* Ag5Cu4 in No. 157, (10-10) surface, 16.5 Å slab: PET-MAD-S 1.6 (machine-learned potential) surface energy 1.20 J/m²
* AuFe2Pd8 in No. 12, (100) surface, 13.2 Å slab: DFT (PBEsol) work function 4.62 eV
* Se2Si in No. 14: r²SCAN+rVV10 formation energy -0.50 eV per atom; vs experimental value: Se2Si (phase not stated): formation enthalpy = -177.6 kJ/mol (single crystal, 298.15 K, fluorine combustion calorimetry)
* 1T-HfS2 in P-3m1: r²SCAN+D3(BJ) electron effective mass 0.61 electron masses
* AuInZr in No. 216, substitutional Cd on the In site, 1 in every 8 substituted: MGGAC (remark: doubtful: the moment doesn't fit the electron count, so bands are partly filled on this k-mesh) net spin moment of the cell 0.656 μB, largest spin moment on one atom 0.083 μB
* B3HfN2Zr5 in No. 8: r2SCAN meta-GGA mean distance from Zr to its 5 nearest neighbours 2.372 Å, mean distance from Hf to its 5 nearest neighbours 2.342 Å
* AgAlLa4Zn2 in No. 166, (10-10) surface, 6.1 Å slab: r2SCAN meta-GGA density of states within about 0.2 eV of the Fermi level 0.882 states/eV per atom
* CrCs4SSe3 in No. 8: PET-OMat-S (machine-learned potential) formation energy -0.99 eV per atom